{"formula": "bare Cu(111)", "case": "reaction MoO2Cl2 → MoO2Cl* + Cl* at a full inhibitor layer of acetic acid (bound by AcOH → C2H3O2* + ½ H2; 6.7 per nm²), 1.48 nm² cell, gas at 10 Pa", "xc": "transition-state theory on optB88-vdW//r2SCAN+rVV10", "remark": "not checked against measurements; from a constrained structure, not a true saddle; the inhibitors move aside, over an unknown barrier; the top may be a constrained point on the way into the layer; with estimated vibrations", "log10 of the rate constant of the reaction from the adsorbed state in s⁻¹ (400 °C)": 8.1, "log10 of the reverse rate constant in s⁻¹ (400 °C)": 6.5}